Calculated properties

Calculations on the band of the O-H stretch of hydrogen-bonded OH bonded to Ge (the higher in wavenumber of 2 such; one mode per cell) at the reacting site before the step Ge-O-H* + HfCl4 → Ge-O-HfCl3* + HCl (earlier: GeCl4 binds at O-H and loses Cl as HCl, then H2O replaces the grafted group's Cl with OH, releasing HCl (three times)) on α-cristobalite SiO2(101) with 4.9 single silanols per nm² (1.6 nm² cell) with GGA-PBEsol (remark: such values missed their lab check in r2SCAN+rVV10) yield a wave number (harmonic) of 3275 1/cm.